Simulation summary

Mg2AgRbSb2 in P4mm by PET-OMAD-S (machine-learned potential) (remark: doubtful: the cell and its end members may not have kept one structure) => mixing energy relative to RbMgSb and AgMgSb in the P4/nmm structure 56.21 meV atom⁻¹
ordered Ge0.25Si0.75 in Cmcm, (001) in-plane biaxial strain of -2.25%, no out-of-plane cell relaxation by DFT-r2SCAN => nearest-neighbor distance averaged over all atoms 2.321 Å, minimum distance from Si to its nearest neighbors 2.309 Å, maximum distance from Si to its first-shell neighbors 2.365 Å
ordered HgSe0.4Te0.6 in R3m by DFT-PBEsol => lowest q = 0 optical phonon frequency ν_opt (minus sign if imaginary) 16.07 cm⁻¹
Ag2Ba2SeTeH2 in P4mm by HISS+SOC => Debye characteristic temperature from elastic data 215.3 K
MoTaAlC in P63mc by PET-OMat-S (machine-learned potential) => G_H 100.9 GPa, Hill Young's modulus E_H 254.5 GPa, c11 293.7 GPa, c12 81.29 GPa, c13 142.2 GPa, c33 283.1 GPa
In2S2Se in Cc by PET-OMat-S (machine-learned potential) => volume per atom 29.3 A^3/atom
SnTi2PbO6 in Amm2 by DFT-PBEsol => ΔH_f -2.38 eV atom⁻¹
La2PtAl3 in R-3m, at 1 GPa by HSEsol => volume per atom 20.5 A^3/atom
Ni2HfB2 in I4/mmm by DFT-PBEsol => (ρλ)_ab 13.76 10⁻¹⁶ Ω m², ρλ figure of merit for c-axis transport 6.602 10⁻¹⁶ Ω m², Voigt-Reuss-Hill Poisson ratio ν_VRH 0.244, longitudinal wave speed c_L in a polycrystal 6.662 km s⁻¹, S-wave velocity of the polycrystalline material 3.875 km s⁻¹, Debye characteristic temperature from elastic data 594.4 K
HgK2SiSe4 in I-42m, uniaxial strain ε = -1.2% along [001] by vdW-DF2 => computed direct band gap 1.552 eV
ordered Ta0.5Nb0.5SiC2 in P3m1 by HSE12s => volume per atom 12.1 A^3/atom
AgAuCl6 in P312, shear strain of +2.25% between the [0001] and [1-100] directions by SCAN+rVV10 => energy relative to the unstrained structure 0.390 meV atom⁻¹, shear stress σ_s 0.240 GPa